At the DD-PBE0 on HSE06 geometries level, the point defect V_Al in theta-aluminum oxide (charge -2, spin 1/2, on the Al site with 4 O at a mean 1.77 Å, about Cs symmetry, nucleus: Al with 6 O at 1.84 to 1.96 Å, part of the defect, 3.55 Å from the atom with the most spin) shows an aluminum-27 nuclear quadrupole coupling eQV_zz/h of 5.19 MHz and a N↑ − N↓ in the atom's Voronoi cell of 0.000 electrons.
According to r2SCAN on HSE06 geometries, a vacancy of Al in wurtzite AlN in P63mc (charge 0, spin 3/2, about C3v symmetry, nucleus: Al with 4 N at 1.89 to 1.91 Å, 5.94 Å from the atom with the most spin) has an aluminum-27 nuclear quadrupole coupling eQV_zz/h of 2.70 MHz and a N↑ − N↓ in the atom's Voronoi cell of -0.002 electrons.